Simulation summary

rev-vdW-DF2 run on ordered Sn0.5Si0.5C (R3m) finished: formation energy per atom = 0.79 eV/atom